Computed values

[PBEsol] rhombohedral ordered Si0.5Ge0.2Sn0.3 (R3m), P_Si center (site 3 of 5), 6.67% P: unit cell dimension a = 4.119 Å, c lattice constant = 50.17 Å, avg. dopant–NN distance (4 neighbors) = 2.449 Å, relative variation of the volume per atom = -0.175 %